Calculated properties

orthorhombic TiRu₃ (space group Imm2), at the lattice parameters of CrRu₃ by LDA → electronic density of states near the Fermi level (within about 0.2 eV) 0.903 states/eV per atom, average Fermi velocity 3.992 10⁵ m/s
tetragonal Ag₅Li₃ (space group P4/mmm) by PET-MAD-S 1.6 (machine-learned potential) → K0 39 GPa
trigonal HgPbS (space group P3m1) by r²SCAN → strong optical absorption onset E_onset at 10 μm⁻¹ 1.508 eV, reflectance at 589 nm 45.14 %, real part of the complex refractive index at 589 nm 4.541, Im(ñ) at 589 nm 1.551, real part of the complex refractive index at 193 nm 0.882, Im(ñ) at 193 nm 1.847
monoclinic ordered Hf₀.₅Ti₀.₅MoN (space group Pm) by HSE (remark: doubtful: it includes the strain energy of another functional's geometry) → ΔEf -0.9 eV per atom
Na2SrSe2 (space group P-3m1) by GGA-PBEsol → Debye characteristic temperature from elastic data 258.2 K
trigonal Pb₃Sn₃S₂Se₄ (space group P3̄m1) by HSE → calculated direct band gap 0.250 eV
triclinic C₈H₉NOS (space group P1̄), under 4.5 GPa pressure by LDA → direction-averaged hole mass mh (harmonic mean) 1.983 m_0
Hf4CB (space group I41md) by r²SCAN → electronic density of states near the Fermi level (within about 0.4 eV) 0.630 states/eV per atom